Simulation summary

formula  symmetry  case  method  remark  result
PdSnBi  R$\bar{3}$m  -  rVV10  -  formation energy -0.26 eV per atom
FeCoB$_2$  Imma  -  r²SCAN+rVV10  doubtful: it includes the strain energy of another functional's geometry  formation energy -0.26 eV per atom
PbNi$_2$Br$_6$  P$\bar{3}$1m  -  GW (G0W0 from HSE06)  -  calculated band gap 4.56 eV
HfNb4  C2/m  on the lattice of TiNb4  DFT-PBEsol  -  elastic Debye temperature 252.8 K
Nb3C2N  Immm  -  PET-OMAD-S (machine-learned potential)  -  formation energy -0.85 eV per atom
Fe$_8$Co$_3$Pt$_2$Ni$_3$  Amm2  +1.6% equibiaxial strain in (100)  DFT-r2SCAN  -  magnetic moment 1.94 μB per atom
Mo$_2$ZnO$_4$  Fd$\bar{3}$m  +1.5% uniaxial deformation along [110]  PET-MAD-S 1.6 (machine-learned potential)  -  energy relative to the unstrained cell 0.301 meV/atom; uniaxial stress, positive in tension 0.495 GPa
MgZnSiAl$_2$  I4mm  +3% uniaxial deformation along [110]  DFT-r2SCAN  -  reflectance at 589 nm 55.95 %; refractive index at 589 nm 5.501; extinction coefficient at 589 nm 2.772; refractive index at 193 nm 0.368; extinction coefficient at 193 nm 2.261